{"formula": "ordered TlBr0.8I0.2", "sg": "#139", "case": "(1 1 0) face, slab thickness = 13.3 Å", "xc": "PBEsol", "electron affinity (EA) [eV]": 2.97}
{"formula": "Sn2SSe3", "sg": "Cm", "case": "sheet, 2 layers", "xc": "HISS", "remark": "doubtful", "electron affinity (EA) [eV]": 5.07}
{"formula": "BaAgI3", "sg": "#12", "case": "(0 0 1) face, slab thickness = 10.2 Å", "xc": "r2SCAN", "electron affinity (EA) [eV]": 2.46}
{"formula": "KScSe2", "sg": "#164", "case": "(11-20) face, slab thickness = 13.7 Å", "xc": "HSE06", "electron affinity (EA) [eV]": 2.49}
{"formula": "La2NBi", "sg": "P4/nmm", "case": "(100) surface, 4.8 Å film", "xc": "r2SCAN", "electron affinity (EA) [eV]": 2.29}
{"formula": "CuIn2PSe2", "sg": "#119", "case": "(1 0 0) face, slab thickness = 8.2 Å", "xc": "PBEsol", "electron affinity (EA) [eV]": 4.44}
{"formula": "La2O3", "sg": "R-3c", "case": "(0001) surface, 10.3 Å film", "xc": "MGGAC", "electron affinity (EA) [eV]": 0.39, "experiment": "La2O3 (P-3m1): electron affinity = 1.9 eV"}
{"formula": "KTlCl2", "sg": "Fm-3m", "case": "(110) surface, 5.3 Å film", "xc": "WC", "electron affinity (EA) [eV]": 1.69}
{"formula": "Pb3Sn2Se4Te", "sg": "#160", "case": "(11-20) face, slab thickness = 6.5 Å", "xc": "LDA", "electron affinity (EA) [eV]": 4.26}
{"formula": "PdTeI2", "case": "sheet", "xc": "rSCAN", "electron affinity (EA) [eV]": 5.51}
{"formula": "CaTaNO2", "sg": "I4/mcm", "case": "(100) surface, 10.9 Å film", "xc": "HSEsol", "electron affinity (EA) [eV]": 3.00}
{"formula": "MgHg2SSe2", "sg": "#36", "case": "(0 1 0) face, slab thickness = 7.3 Å", "xc": "r2SCAN", "electron affinity (EA) [eV]": 4.40}
{"formula": "CsTlTe", "sg": "#156", "case": "(11-20) face, slab thickness = 9.9 Å", "xc": "PBEsol", "electron affinity (EA) [eV]": 2.16}
{"formula": "Ge2S3Se", "case": "sheet", "xc": "HSE06", "electron affinity (EA) [eV]": 5.55}
{"formula": "MgPbSnS3", "sg": "#156", "case": "(11-20) face, slab thickness = 5.9 Å", "xc": "r2SCAN", "electron affinity (EA) [eV]": 3.90}
{"formula": "HfGeO4", "sg": "I41/a", "case": "(101) surface, 13.2 Å film", "xc": "r2SCAN", "electron affinity (EA) [eV]": 2.33}
{"formula": "Al3PAs2", "sg": "#119", "case": "(1 0 0) face, slab thickness = 7.9 Å", "xc": "LDA", "electron affinity (EA) [eV]": 4.56}
{"formula": "TlSbO4", "sg": "#65", "case": "(0 1 0) face, slab thickness = 10.8 Å", "xc": "MS2", "electron affinity (EA) [eV]": 6.95}
{"formula": "La2OSe2", "sg": "#36", "case": "(1 1 0) face, slab thickness = 12.0 Å", "xc": "PBEsol", "electron affinity (EA) [eV]": 3.53}
{"formula": "WTi2SiC4", "sg": "#156", "case": "(11-20) face, slab thickness = 6.5 Å", "xc": "PBEsol", "electron affinity (EA) [eV]": 3.83}
{"formula": "GaBNP", "case": "substitutional In impurity at the Ga site in a sheet, on 1 of 8 sublattice sites", "xc": "r2SCAN+D3(BJ)", "electron affinity (EA) [eV]": 3.88}
{"formula": "Cu2InAlS2Se2", "sg": "#5", "case": "(1 0 0) face, slab thickness = 13.8 Å", "xc": "r2SCAN", "electron affinity (EA) [eV]": 3.79}
{"formula": "Re2SSe2Te", "sg": "#2", "case": "2D form, 1 ML", "xc": "rVV10", "electron affinity (EA) [eV]": 4.06}
{"formula": "GaAl2AsSb2", "sg": "#119", "case": "(1 0 0) face, slab thickness = 4.2 Å", "xc": "r2SCAN+D3(BJ)-ATM", "electron affinity (EA) [eV]": 3.65}
{"formula": "MgCdZnSe3", "sg": "#44", "case": "(0 1 0) face, slab thickness = 4.2 Å", "xc": "PBEsol", "electron affinity (EA) [eV]": 3.68}
{"formula": "aluminum monotelluride", "sg": "#12", "case": "2D form, layer count 2", "xc": "rev-vdW-DF2", "electron affinity (EA) [eV]": 3.44}
{"formula": "K4OBr2", "sg": "#139", "case": "(1 0 0) face, slab thickness = 10.2 Å", "xc": "r2SCAN", "electron affinity (EA) [eV]": 1.21}
{"formula": "ordered HfS1.5Se0.5", "sg": "#164", "case": "2D form, layer count 2", "xc": "r2SCAN+rVV10", "electron affinity (EA) [eV]": 5.22}
{"formula": "Pb3Sn2SeTe4", "sg": "I4/mmm", "case": "(100) surface, 8.9 Å film", "xc": "BEEF-vdW", "electron affinity (EA) [eV]": 4.15}
{"formula": "CsIBr2", "sg": "R-3m", "case": "(10-10) surface, 7.4 Å film", "xc": "PBEsol", "electron affinity (EA) [eV]": 4.04}
{"formula": "La2GeI2", "sg": "P-3m1", "case": "sheet, 2 layers", "xc": "r2SCAN+D3(BJ)", "electron affinity (EA) [eV]": 4.44}
{"formula": "barium oxide", "case": "(10-10)-oriented slab, with a thickness of about 8 Å", "xc": "rev-vdW-DF2", "electron affinity (EA) [eV]": 1.64}